{"formula": "Ge2Sb2Te5", "sg": "Cm, #8", "xc": "DFT-PBEsol", "minimum interatomic distance [Å]": 2.755}
{"formula": "IrAgTe4", "sg": "P21/c", "xc": "DFT-PBEsol", "minimum interatomic distance [Å]": 2.641}
{"formula": "Fe4B3 (iron boride)", "sg": "C2/c, #15", "xc": "DFT-PBE", "minimum interatomic distance [Å]": 1.825}
{"formula": "YScInN3 (yttrium scandium indium nitride)", "sg": "C2/m, #12", "xc": "DFT-r2SCAN", "minimum interatomic distance [Å]": 2.249}
{"formula": "ordered Zr0.5Ti0.5WC2", "sg": "C2/m, #12", "xc": "DFT-PBE", "minimum interatomic distance [Å]": 2.126}
{"formula": "monoclinic InGaO3", "sg": "C2/m, #12", "xc": "DFT-PBEsol", "minimum interatomic distance [Å]": 1.832}
{"formula": "HfTi3N4", "sg": "C2/m", "xc": "DFT-PBE", "minimum interatomic distance [Å]": 2.089}
{"formula": "ordered AlP0.2As0.8", "sg": "Cm, #8", "xc": "DFT-PBEsol", "minimum interatomic distance [Å]": 2.377}
{"formula": "Cd-In compound CdIn2", "sg": "C2/m, #12", "xc": "DFT-PBEsol", "minimum interatomic distance [Å]": 3.137}
{"formula": "AlIn5As6 (aluminum indium arsenide)", "sg": "Cm, #8", "xc": "DFT-PBEsol", "minimum interatomic distance [Å]": 2.477}
{"formula": "W3Mo2", "sg": "C2/m", "xc": "DFT-PBEsol", "minimum interatomic distance [Å]": 2.720}
{"formula": "ordered HfGe0.5Si1.5", "sg": "C2, #5", "xc": "DFT-PBEsol", "minimum interatomic distance [Å]": 2.621}
{"formula": "Ga2Al2SiO8", "sg": "C2/m", "xc": "DFT-PBEsol", "minimum interatomic distance [Å]": 1.729}
{"formula": "LuTaO4 (lutetium tantalum oxide)", "sg": "Pc, #7", "xc": "DFT-PBE", "minimum interatomic distance [Å]": 1.901}
{"formula": "Co-Pt-Al compound CoPtAl2", "sg": "P21, #4", "xc": "DFT-PBEsol", "minimum interatomic distance [Å]": 2.410}
{"formula": "Na2CuF4", "sg": "P21/c", "xc": "DFT-PBEsol", "minimum interatomic distance [Å]": 1.902}
{"formula": "gamma-TaNO", "xc": "DFT-PBEsol", "minimum interatomic distance [Å]": 1.912}
{"formula": "Ni-Cu-Al compound NiCuAl", "sg": "Cm, #8", "xc": "DFT-PBE", "minimum interatomic distance [Å]": 2.447}
{"formula": "Mg5ZnO6 (magnesium zinc oxide)", "sg": "C2/m, #12", "xc": "DFT-PBEsol", "minimum interatomic distance [Å]": 2.088}
{"formula": "ordered Sb2Te1.5Se1.5", "sg": "Cm, #8", "xc": "DFT (LDA)", "minimum interatomic distance [Å]": 2.763}
{"formula": "ordered CoGe0.5Si0.5", "sg": "C2/m, #12", "xc": "DFT-PBE", "minimum interatomic distance [Å]": 2.306}
{"formula": "RuNiGeSi", "sg": "P21/m, #11", "xc": "DFT-PBE", "minimum interatomic distance [Å]": 2.343}
{"formula": "Hf3CN2", "sg": "C2/m, #12", "xc": "DFT-PBE", "minimum interatomic distance [Å]": 2.246}
{"formula": "In3Cu5O4 (indium copper oxide)", "sg": "P2, #3", "xc": "DFT-PBE", "minimum interatomic distance [Å]": 1.837}